crystal	symmetry	case	functional	result
Zn2Pd9Pt	P4/mmm	nickel incorporated on the palladium sublattice (site 1 of 4), 1 in every 36 substituted	r2SCAN meta-GGA	density of states N(E) averaged over approximately EF ± 0.4 eV 0.979 states/eV per atom; largest single-site spin moment (m_max) 1.115 Bohr magnetons
Pt8Mn	I4/mmm	-	r²SCAN+rVV10	density of states N(E) averaged over approximately EF ± 0.4 eV 1.017 states/eV per atom; spin polarization near the Fermi level 14.89 %; largest single-site spin moment (m_max) 4.117 Bohr magnetons
Co4W3VGe4	Pm	-	HSE06 hybrid DFT	density of states N(E) averaged over approximately EF ± 0.4 eV 0.348 states/eV per atom; enthalpy of mixing ΔH_mix from the Pnma end members VCoGe and WCoGe -12.76 meV/atom
RhIrV6	Pm-3	-	mBEEF	density of states N(E) averaged over approximately EF ± 0.4 eV 0.800 states/eV per atom
Al3Au2IrZrHf2	Amm2	neutral gold monovacancy, cell size N_atoms = 36	DFT (PBEsol)	density of states N(E) averaged over approximately EF ± 0.4 eV 0.596 states/eV per atom
Nb2Ga	I4/mmm	-	N12	density of states N(E) averaged over approximately EF ± 0.4 eV 0.881 states/eV per atom
Ge2Si5C5	P3m1	neutral germanium monovacancy (3-fold site), cell size N_atoms = 48	HSE06 hybrid DFT	density of states N(E) averaged over approximately EF ± 0.4 eV 0.159 states/eV per atom
RuIr4Cr	Amm2	-	v2-sregTM	density of states N(E) averaged over approximately EF ± 0.4 eV 0.858 states/eV per atom